LiNiRuGe (P42/mmc, #131) by DFT-r2SCAN → magnetization M 0.00 μB/atom
Ca3Y5As4 (R-3m, #166) by DFT-r2SCAN → magnetization M 0.00 μB/atom
K2ZnSiO4 (I-4) by DFT (LDA) → magnetization M 0.00 μB/atom
K3S3Cl (Ama2, #40) by r2SCAN+rVV10 → magnetization M 0.00 μB/atom
Rb2(NO2)Cl (Pmc21) by HSE06+D3 → magnetization M 0.00 μB/atom
Sc2CS (P63/mmc) by DFT-r2SCAN → magnetization M 0.00 μB/atom
Ta4PTe4 (Pmmn) by r2SCAN+rVV10 → magnetization M 0.00 μB/atom
NaBiO2 (R-3m) by DFT-r2SCAN → magnetization M 0.00 μB/atom